Ti2GaGe3 (Amm2)
functional: r²SCAN
a: 3.671 Å
unit-cell parameter b: 3.661 Å
c-axis lattice parameter: 14.17 Å
density: 6.687 g/cm3
avg. NN distance r$_{NN}$: 2.608 Å
minimum interatomic distance: 2.588 Å

pyrite-type GeN$_{2}$, substitutional oxygen on the nitrogen site, 1 in 16
functional: evGW0@r²SCAN
calculated largest eigenvalue gap in the neighborhood of the Fermi level: 1.988 eV
calculated gap between the highest occupied and lowest unoccupied levels: 1.988 eV

GaPdBa (110) (P2$_{1}$3, No. 198), 9.6 Å film
functional: LDA
D(E) averaged from about 0.2 eV below to about 0.2 eV above E$_{F}$: 0.625 states/eV per atom

NbTi$_{5}$CN$_{5}$ (P3m1, No. 156), neutral carbon-on-nitrogen antisite defect (site 1 of 5), 48-atom cell
functional: GGA-PBEsol
remark: doubtful: the k-mesh, or the interpolation on it, may be too coarse
D(E) averaged from about 0.4 eV below to about 0.4 eV above E$_{F}$: 0.358 states/eV per atom

TlBr (P63/mmc), Hg substituting for Tl, 1 in 18
functional: TPSSh
calculated largest eigenvalue gap in the neighborhood of the Fermi level: 1.283 eV
calculated gap between the highest occupied and lowest unoccupied levels: 0.817 eV
net magnetic moment of the simulation cell (spin only): 1 μ_B
highest spin moment of any atom: 0.375 μ_B
measured: undoped TlBr (CsCl type, Pm-3m): band gap 2.68 eV

4H(a)-tantalum diselenide
functional: LDA
D(E) averaged from about 0.4 eV below to about 0.4 eV above E$_{F}$: 0.679 states/eV per atom

Rb2LiAs (Cmcm), (010) surface, 16.4 Å film
functional: GGA-PBEsol
avg. NN distance r$_{NN}$: 2.930 Å
separation of the film's two opposite outermost atomic planes: 15.51 Å
minimum interatomic distance: 2.382 Å

ZnCaGe (11-20) (P6$_{3}$/mmc, No. 194), 4.2 Å film
functional: GGA-PBEsol
D(E) averaged from about 0.2 eV below to about 0.2 eV above E$_{F}$: 0.270 states/eV per atom

Zn$_{3}$AuCa (I4mm, No. 107)
functional: PET-OMat-S (machine-learned potential)
average volume per atom: 20.0 Å^3/atom

BeLiNaGeSe$_{4}$ (I-4, No. 82)
functional: GGA-PBEsol
formation energy: -0.76 eV/atom

Sn$_{4}$AsSeS$_{2}$ (P2/m, No. 10), neutral sulfur-on-arsenic antisite defect, 32-atom cell, from the pure elements
functional: PET-OMat-S (machine-learned potential)
formation energy E$_{f}$: -0.95 eV

Zn$_{2}$CuAg (11-20) (R-3m, No. 166), 4.1 Å film
functional: MACE-MPA-0 (machine-learned potential)
surface energy γ: 0.91 J m-2

MnAs$_{2}$F$_{12}$ (P-1, No. 2), free-standing 2D crystal, 2 layers
functional: HSEsol
ionization potential: 10.13 eV

AlCu$_{4}$Sc$_{5}$ (P4/mmm, No. 123)
functional: r²SCAN
D(E) averaged from about 0.2 eV below to about 0.2 eV above E$_{F}$: 0.634 states/eV per atom

LiBrF$_{4}$ (I-4, No. 82)
functional: r²SCAN
a: 6.428 Å
c-axis lattice parameter: 4.381 Å

Nb2WMo8 (C2/m), (001) surface, 6.8 Å film
functional: HSE06
calculated VBM–CBM gap: 0.00 eV